defect complex V_In + 2 H near the heterointerface of an amorphous HfO2 film on amorphous In2O3, distance from interface 1 into the amorphous In2O3: 0.8 Å by r2SCAN meta-GGA (remark: one site in one model; a metastable level in HSE06; the glass itself may hold the carrier; the same calculation in HSE06 missed its lab check) => trap energy E_T − E_V for the 0/-1 transition, with respect to the a-In2O3 valence band 0.28 eV